[r²SCAN+U] MnCrF4 (P-1, #2): theoretical band gap = 1.6 eV